[r²SCAN] In3ZrSn3O12 [R3]: volume = 12.5 Å³/atom